Compound & Case & Method & Remark & Vacuum level step across the film (positive-polarization side minus negative-polarization side) [eV] \\
\hline
polar o-phase (Pca21) HfO$_{2}$ (001) film with 2 layers of metal ions and vacuum on both sides & polar axis c, with 2 H2O taken up on each face and 1 × (H⁺ taken off on the positive face and H⁺ added on the negative face) per 26 Å² cell & PBEsol on r²SCAN+rVV10 geometries & not checked against measurements; sensitive to the arrangement of H & -0.16 \\